| Crystal | Symmetry | Case | Functional | Remark | C$_{Q}$(⁶¹Ni) [MHz] |
|---|---|---|---|---|---|
| 3C-carborundum | No. 216 | $\mathrm{Ni_{Si}}$, 3C polytype, charge -1, spin 3/2, about Td symmetry, nucleus: Ni with 4 C at 1.98 Å, part of the defect and with the most spin | PBEsol on HSE06 geometries | not checked against measurements | 0.00 |